Al5C3N (P63mc): calculated and measured properties

Lattice constant c: calculated: PBEsol 21.71 Å; r2SCAN 21.68 Å | experiment: 21.634 Å (hexagonal)
Density: calculated: r2SCANh 3.04 g/cm³; HSE06 3.03 g/cm³; r2SCAN 3.02 g/cm³; r2SCAN+rVV10 3.03 g/cm³; PBEsol 3.014 g/cm³; PBE 2.97 g/cm³ | experiment: 3.039 g/cm³ (X-ray density, X-ray diffraction)